DFT results

According to r2SCAN+rVV10, La4Br5Cl (C2/m) has a second-order elastic constant C44 of 31.0 GPa, a second-order elastic constant C55 of 10.4 GPa, a second-order elastic constant C66 of 10.9 GPa, a second-order elastic constant C15 of 10.5 GPa, a second-order elastic constant C25 of -10.3 GPa and a second-order elastic constant C35 of -6.9 GPa.
According to r2SCAN+U, FeSn2V3(PO4)6 (P1) has a second-order elastic constant C45 of -0.5 GPa, a second-order elastic constant C46 of 4.8 GPa and a second-order elastic constant C56 of 4.5 GPa.
At the DFT (r2SCAN) level, Nb2RhTe4 (niobium rhodium telluride) (C2/m) shows a second-order elastic constant C46 of 6.8 GPa.
According to DFT (r2SCAN), La2Bi2O7 (lanthanum bismuth oxide) (P21) has a second-order elastic constant C44 of 40.7 GPa, a second-order elastic constant C55 of 27.3 GPa, a second-order elastic constant C66 of 37.6 GPa, a second-order elastic constant C15 of -10.5 GPa, a second-order elastic constant C25 of -11.2 GPa and a second-order elastic constant C35 of 4.2 GPa.
At the DFT (r2SCAN) level, BaCaPd4 (F-43m) shows a second-order elastic constant C11 of 117 GPa, a second-order elastic constant C12 of 76.0 GPa and a second-order elastic constant C44 of 36.7 GPa.
At the DFT (r2SCAN) level, BaYGe4N7 (P63mc) shows a second-order elastic constant C11 of 280 GPa, a second-order elastic constant C12 of 98.0 GPa, a second-order elastic constant C13 of 90.0 GPa, a second-order elastic constant C33 of 299 GPa and a second-order elastic constant C44 of 88.9 GPa.
At the DFT (r2SCAN) level, TiFeRuSi (titanium iron ruthenium silicide) (F-43m) shows a second-order elastic constant C11 of 472 GPa, a second-order elastic constant C12 of 145 GPa and a second-order elastic constant C44 of 139 GPa.
According to r2SCAN+rVV10, BaYAgS3 (C2/m) has a second-order elastic constant C11 of 107 GPa, a second-order elastic constant C12 of 36.1 GPa, a second-order elastic constant C13 of 41.6 GPa, a second-order elastic constant C22 of 112 GPa, a second-order elastic constant C23 of 48.8 GPa and a second-order elastic constant C33 of 103 GPa.
At the r2SCAN+rVV10 level, GaSe2 (P-1) shows a second-order elastic constant C24 of -3.5 GPa, a second-order elastic constant C25 of -4.9 GPa, a second-order elastic constant C26 of 0.2 GPa, a second-order elastic constant C34 of 11.0 GPa, a second-order elastic constant C35 of -19.9 GPa and a second-order elastic constant C36 of -1.7 GPa.
According to DFT (r2SCAN), Y4ZnSe2S (P2/m) has a second-order elastic constant C11 of 130 GPa, a second-order elastic constant C12 of 40.1 GPa, a second-order elastic constant C13 of 49.1 GPa, a second-order elastic constant C22 of 134 GPa, a second-order elastic constant C23 of 55.6 GPa and a second-order elastic constant C33 of 118 GPa.
At the DFT (r2SCAN) level, Ca2SeS (P4/nmm) shows a second-order elastic constant C11 of 106 GPa, a second-order elastic constant C12 of 40.5 GPa, a second-order elastic constant C13 of 21.6 GPa, a second-order elastic constant C33 of 125 GPa, a second-order elastic constant C44 of 32.6 GPa and a second-order elastic constant C66 of 51.7 GPa.
At the DFT (r2SCAN) level, rubidium difluorophosphate (Pnma) shows a second-order elastic constant C11 of 22.4 GPa, a second-order elastic constant C12 of 18.1 GPa, a second-order elastic constant C13 of 10.3 GPa, a second-order elastic constant C22 of 41.4 GPa, a second-order elastic constant C23 of 18.3 GPa and a second-order elastic constant C33 of 26.0 GPa.
According to DFT (r2SCAN), Zr3NiRhPtAl3 (P-6) has a second-order elastic constant C11 of 238 GPa, a second-order elastic constant C12 of 92.2 GPa, a second-order elastic constant C13 of 145 GPa, a second-order elastic constant C33 of 181 GPa and a second-order elastic constant C44 of 94.9 GPa.
At the r2SCAN+U+rVV10 level, MgV6O5F19 (P1) shows a second-order elastic constant C45 of 0.0 GPa, a second-order elastic constant C46 of -0.7 GPa and a second-order elastic constant C56 of 1.8 GPa.
At the DFT (r2SCAN) level, the Ti-Zn-Al compound Ti6ZnAl5 (Cmmm) shows a second-order elastic constant C11 of 168 GPa, a second-order elastic constant C12 of 96.5 GPa, a second-order elastic constant C13 of 81.1 GPa, a second-order elastic constant C22 of 163 GPa, a second-order elastic constant C23 of 80.7 GPa and a second-order elastic constant C33 of 178 GPa.
According to DFT (r2SCAN), the La-Pt-Al compound LaPtAl2 (Cmcm) has a second-order elastic constant C44 of 43.3 GPa, a second-order elastic constant C55 of 76.6 GPa and a second-order elastic constant C66 of 31.3 GPa.
According to DFT (r2SCAN), MoFeNi (C2/m) has a second-order elastic constant C44 of 66.8 GPa, a second-order elastic constant C55 of 55.5 GPa, a second-order elastic constant C66 of 69.1 GPa, a second-order elastic constant C15 of 38.9 GPa, a second-order elastic constant C25 of -28.1 GPa and a second-order elastic constant C35 of 0.5 GPa.
According to r2SCAN+rVV10, La4GePSe2 (P2/m) has a second-order elastic constant C46 of 20.8 GPa.
At the DFT (r2SCAN) level, BaGd2Si3O10 (P21/m) shows a second-order elastic constant C46 of 19.8 GPa.
At the DFT (r2SCAN) level, Bi7O5F11 (C2) shows a second-order elastic constant C11 of 118 GPa, a second-order elastic constant C12 of 42.9 GPa, a second-order elastic constant C13 of 43.5 GPa, a second-order elastic constant C22 of 85.9 GPa, a second-order elastic constant C23 of 38.0 GPa and a second-order elastic constant C33 of 147 GPa.
At the DFT (r2SCAN) level, La3Sc2Ga4 (C2/m) shows a second-order elastic constant C11 of 67.6 GPa, a second-order elastic constant C12 of 40.1 GPa, a second-order elastic constant C13 of 40.5 GPa, a second-order elastic constant C22 of 113 GPa, a second-order elastic constant C23 of 36.0 GPa and a second-order elastic constant C33 of 102 GPa.
According to r2SCAN+rVV10, C10H11NO4S (P-1) has a second-order elastic constant C44 of 4.4 GPa, a second-order elastic constant C55 of 2.7 GPa, a second-order elastic constant C66 of 10.7 GPa, a second-order elastic constant C14 of -0.2 GPa, a second-order elastic constant C15 of 1.0 GPa and a second-order elastic constant C16 of 2.6 GPa.
At the DFT (r2SCAN) level, Sr3Fe2Cu2As4 (strontium iron copper arsenide) (P2/c) shows a second-order elastic constant C11 of 111 GPa, a second-order elastic constant C12 of 34.2 GPa, a second-order elastic constant C13 of 34.9 GPa, a second-order elastic constant C22 of 130 GPa, a second-order elastic constant C23 of 38.7 GPa and a second-order elastic constant C33 of 132 GPa.
At the DFT (r2SCAN) level, phosphorus oxynitride (Cc) shows a second-order elastic constant C44 of 68.6 GPa, a second-order elastic constant C55 of 60.4 GPa, a second-order elastic constant C66 of 87.6 GPa, a second-order elastic constant C15 of 2.4 GPa, a second-order elastic constant C25 of -2.0 GPa and a second-order elastic constant C35 of 2.5 GPa.
According to DFT (r2SCAN), Hf4TiC5 (I4/m) has a second-order elastic constant C11 of 508 GPa, a second-order elastic constant C12 of 118 GPa, a second-order elastic constant C13 of 112 GPa, a second-order elastic constant C33 of 512 GPa, a second-order elastic constant C44 of 183 GPa and a second-order elastic constant C66 of 188 GPa.
According to DFT (r2SCAN), LiZr2(AsO4)3 (R-3c) has a second-order elastic constant C11 of 161 GPa, a second-order elastic constant C12 of 74.9 GPa, a second-order elastic constant C13 of 36.0 GPa, a second-order elastic constant C33 of 84.8 GPa, a second-order elastic constant C44 of 30.3 GPa and a second-order elastic constant C14 of -6.3 GPa.
At the r2SCAN+U level, Bi2NiSnO6 (bismuth nickel tin oxide) (P21/c) shows a second-order elastic constant C44 of 85.5 GPa, a second-order elastic constant C55 of 72.4 GPa, a second-order elastic constant C66 of 52.7 GPa, a second-order elastic constant C15 of 3.4 GPa, a second-order elastic constant C25 of 1.2 GPa and a second-order elastic constant C35 of 1.4 GPa.
At the DFT (r2SCAN) level, SrLa2GeN4 (Cmcm) shows a second-order elastic constant C11 of 178 GPa, a second-order elastic constant C12 of 59.7 GPa, a second-order elastic constant C13 of 63.0 GPa, a second-order elastic constant C22 of 176 GPa, a second-order elastic constant C23 of 75.1 GPa and a second-order elastic constant C33 of 233 GPa.
According to DFT (r2SCAN), SrNi2Ge (Pmmn) has a second-order elastic constant C11 of 195 GPa, a second-order elastic constant C12 of 47.4 GPa, a second-order elastic constant C13 of 32.5 GPa, a second-order elastic constant C22 of 112 GPa, a second-order elastic constant C23 of 47.9 GPa and a second-order elastic constant C33 of 106 GPa.
At the DFT (r2SCAN) level, the La-Co-Ga compound LaCoGa2 (Cmcm) shows a second-order elastic constant C11 of 160 GPa, a second-order elastic constant C12 of 72.3 GPa, a second-order elastic constant C13 of 93.3 GPa, a second-order elastic constant C22 of 70.4 GPa, a second-order elastic constant C23 of 66.9 GPa and a second-order elastic constant C33 of 113 GPa.
At the DFT (r2SCAN) level, BiAlS2 (bismuth aluminum sulfide) (P2/c) shows a second-order elastic constant C46 of -4.8 GPa.
At the DFT (r2SCAN) level, Sr5Sn4 (C2/m) shows a second-order elastic constant C11 of 48.9 GPa, a second-order elastic constant C12 of 22.2 GPa, a second-order elastic constant C13 of 21.8 GPa, a second-order elastic constant C22 of 69.0 GPa, a second-order elastic constant C23 of 18.6 GPa and a second-order elastic constant C33 of 57.6 GPa.